RPBE//rev-vdW-DF2 run on reaction cyclo[C(C(C)(CH3))CCC(C)CHCH]* → CH3C(C)C(CC)CHCHCC* on Ru(0001) finished: activation energy (Ea) relative to the adsorbed reactant state = 0.96 eV